Computed values

Zr₂TiAl₃ in P6₃/mmc, #194 was studied in GGA-PBEsol, where its atomic volume equals 18.0 Å³/atom.
Ga₃BN₂As₂ in P1, #1 was studied in GGA-PBEsol (remark: doubtful: it relaxed to a cell whose proportions differ from the given one's by over 8%), where its atomic volume equals 14.5 Å³/atom.
Within MACE-MPA-0 (machine-learned potential), Sr₃AlO in Pm3̄m, #221 is found to have an atomic volume of 27.7 Å³/atom.
FrZnI₃ in Cmc2₁, #36 was studied in r²SCAN (remark: doubtful: it relaxed to a cell whose proportions differ from the given one's by over 8%), where its atomic volume equals 45.4 Å³/atom.